First-principles data

Formula	Space group	System	Functional	Remark	Result
CSe2	Cmce	-	r2SCAN+rVV10	-	formation energy per atom 0.68 eV/atom
ZnY2Pd3	P4/mmm	biaxially strained by +1% in the (001) plane	HSE	doubtful: the k-mesh, or the interpolation on it, may be too coarse	N(E) within ~0.2 eV of E_F 0.502 states/eV per atom; energy difference ΔE with respect to the unstrained lattice 1.549 meV per atom; mean in-plane stress σ_∥ (positive = tensile) 1.384 GPa